DFT results

At the PBE+D3(BJ) level, Pt$_3$TeSe$_5$ (P3m1) (+3% biaxial strain in the (0001) plane) (remark: doubtful: the average over energy may be far from the value at the Fermi level itself, and can even change the other way) shows a density of states within about 0.2 eV of the Fermi level of 0.294 states/eV per atom.
At the PBEsol level, Sb (antimony) (Pm$\bar{3}$m) shows a density of states within about 0.2 eV of the Fermi level of 0.474 states/eV per atom and a mean Fermi velocity of 16.02 10⁵ m/s.
According to optB88-vdW, AuAlTe$_2$ (P$\bar{3}$m1) has a density of states within about 0.2 eV of the Fermi level of 0.394 states/eV per atom and a mean Fermi velocity of 5.914 10⁵ m/s.
At the PBE level, Cr3Si-type Nb$_3$Os (+2% uniaxial strain along [001]) shows a density of states within about 0.2 eV of the Fermi level of 0.688 states/eV per atom, an energy relative to the unstrained cell of 7.320 meV/atom and a uniaxial stress, positive in tension of 7.026 GPa.
According to PBE, IrPtSi2 (Pmn21) has a density of states within about 0.2 eV of the Fermi level of 0.129 states/eV per atom.
At the PBEsol level, CaBiI (Fmmm) (at 6 GPa) (remark: doubtful) shows a density of states within about 0.2 eV of the Fermi level of 0.198 states/eV per atom.
According to LDA, a sheet of GeSb2S4 (on the lattice of GeSb2Se4) (remark: doubtful) has a density of states within about 0.2 eV of the Fermi level of 0.139 states/eV per atom.
According to LDA, rutile vanadium dioxide (P4$_2$/mnm) (+1% uniaxial strain along [100]) has a density of states within about 0.2 eV of the Fermi level of 0.677 states/eV per atom, a spin polarisation near the Fermi level of 42.87 % and a largest spin moment on one atom of 0.824 μB.